Calculated properties

Nb6SnPb in Pm-3 / PBEsol / atomic volume 18.4 Å³ per atom